Computed values

transition-state theory on HSE06-D3(BJ)//r²SCAN+rVV10 gives the reaction O-InMe2* + H2O2 → O-InMe(OMe)* + H2O (oxidant's insertion; following O-H* + InMe3 → O-InMe2* + CH4; the grafted In is bonded to one O and one OH of the surface) on OH-terminated α-cristobalite SiO2(101) with 4.9 OH nm⁻² as single silanols (simulation cell of area 1.63 nm²) (remark: not checked against measurements; a higher saddle may lie on the way; other bonds change too) a log10 of the rate constant of crossing the barrier in s⁻¹ (from the adsorbed state, 300 °C) of 1.3 and a log10 of the rate constant of crossing the barrier in s⁻¹ (from the adsorbed state, 400 °C) of 3.2.